DFT results

Compound & System & Functional & Remark & Intrinsic coercive field for forward switching, from the steepest slope of the energy path [MV/cm] & Intrinsic E$_c$ from the steepest slope of the path (backward) [MV/cm] \\
\hline
polar orthorhombic (Pca21) ZrO$_2$ with Zn on 6.25% of the cation sites and compensating vacancies on 3.12% of the O sites & stress-free, one quasi-random Zr30Zn2O62 cell, uniform polarization reversal through the tetragonal structure & r2SCAN+rVV10 & this method missed its lab check; real films switch at far lower fields & 5.4 & 7.0 \\
wurtzite Al$_{0.67}$Sc$_{0.33}$N alloyed with B at 8.33% of the cation sites & (0001) film at -3% biaxial strain, one quasi-random Al28Sc16B4N48 cell, uniform polarization reversal through the layered hexagonal structure & r2SCAN+rVV10 & this method missed its lab check; real films switch at far lower fields & 31.4 & 29.9 \\